Calculated properties

HISS predicts that tetragonal Ti2Ir2In (space group P4/mbm) has a near-Fermi-level density of states (DOS, window half-width ≈ 0.4 eV) of 0.477 states/eV per atom. PBEsol gives tetragonal NbPd2 (1 0 0) (space group I4/mmm) (6.7 Å film) a vacuum work function of 4.47 eV.